Simulation summary

r²SCAN gives a Mo atom occupying a C lattice site in 4H-silicon carbide (4H crystal, +2 charged defect, Mo relaxes away from the C h-site, interstitial-like with an adjacent vacancy) a Mo–C distance (3rd to 4th nearest C among the neighbors of Mo and of its initial site) of 2.40 angstrom, a Mo–C stretching force constant for the 3rd to 4th nearest C among the neighbors of Mo and of its initial site of 3.9 eV/Å², a Mo–Si distance (4th to 5th nearest Si among the neighbors of Mo and of its initial site) of 2.46 angstrom, a stretching constant k(Mo–Si) for the 4th–5th nearest Si among atoms neighboring Mo or its starting site of 7.9 eV/Å², a Mo–Si distance (6th nearest Si among the neighbors of Mo and of its original site) of 3.34 angstrom and a Mo–Si bond-stretching force constant (6th closest Si atom among the neighbours of Mo and of its original site) of -2.6 eV/Å².